Computed values

Within DFT-HSE06, Ti on Ga's site with added H near the interface of amorphous Al2O3 on amorphous InGa3Zn2O8 (2.2 Å into the amorphous InGa3Zn2O8 from interface 1) (remark: one site in one model; not checked against measurements) is found to have an Eb(H) referenced to H interstitial 5.5 Å inside a-InGa3Zn2O8, bound > 0, EF = EV of a-InGa3Zn2O8 of -0.29 eV, a binding energy versus interstitial H 5.5 Å into amorphous InGa3Zn2O8, positive if bound, EF at the center of the a-InGa3Zn2O8 band gap of -0.29 eV and an Eb(H) referenced to H interstitial 5.5 Å inside a-InGa3Zn2O8, bound > 0, EF = EC of a-InGa3Zn2O8 of -0.29 eV.